## Mg₃Zr₂ (space group R3̄m, No. 166), niobium dopant on a zirconium site (Nb_Zr), substitution level 1/14
hybrid DFT (HSE06) results
density of states within about 0.4 eV of the Fermi energy: 0.546 states/eV per atom